First-principles data

Ti3NbIn2N2 (P3m1, No. 156) by r²SCAN => DOS at EF 0.54 per eV per atom
RbNa2Mn3(P2O7)2Cl (C2/c, No. 15) by r²SCAN+U => average partial charge on rubidium by Bader partitioning 0.90 e, average partial charge on sodium by Bader partitioning 0.90 e, average partial charge on manganese by Bader partitioning 1.59 e, average partial charge on phosphorus by Bader partitioning 3.87 e, average partial charge on oxygen by Bader partitioning -1.58 e, average partial charge on chlorine by Bader partitioning -0.79 e
Fr3CaMn2F9 (P-3m1, No. 164) by r²SCAN+U => electron DOS mass mde 0.40 m0, Nc at 300 K 6.5e+18 per cm³, energy offset of the next same-spin conduction band 0.85 eV, effective hole mass for density of states calculations 41 m0, Nv at 300 K 6.5e+21 per cm³, separation of the two highest valence bands in the VBM spin channel 0.00 eV
Zr3Nb2Ga3 (P6_3/mcm, No. 193) by r²SCAN (remark: metallic, and in good metals electrons carry most of the heat) => Pugh's ratio B/G 1.69, P-wave velocity VP 5.76 km s⁻¹, transverse sound velocity 3.32 km s⁻¹, average elastic wave velocity vm 3.68 km s⁻¹, Debye temperature θD 412 K, minimum phonon thermal conductivity 0.97 W/m-K
La2Y4Sb3N2 (I4/mmm) by r²SCAN+rVV10 => La 5d projected DOS at the Fermi level (states/eV per La atom) 1.27, La 4f projected DOS at the Fermi level (states/eV per La atom) 0.085, Y 4d projected DOS at the Fermi level (states/eV per Y atom) 0.60, Sb 5s projected DOS at the Fermi level (states/eV per Sb atom) 0.004, Sb 5p projected DOS at the Fermi level (states/eV per Sb atom) 0.061, N 2p projected DOS at the Fermi level (states/eV per N atom) 0.058
Ca2ScPt4Al3 (P-4m2, No. 115) by r²SCAN => volume 19.4 Å³ per atom
Th2Cu (I4/mcm, No. 140) by r²SCAN => ωp 4.22 eV, root-mean-square Fermi velocity 3.94 ×10⁵ m/s, ρ·λ 11.9 ×10⁻¹⁶ Ω m², ħω_p,min 3.80 eV, largest principal plasma frequency 4.95 eV, ρλ product along the best axis 9.44 ×10⁻¹⁶ Ω m²
Mg3RhGa2 (Immm, No. 71) by r²SCAN => reflectivity at 450 nm 49 %, reflectivity at 550 nm 52 %, reflectivity at 633 nm 59 %, reflectivity at 650 nm 62 %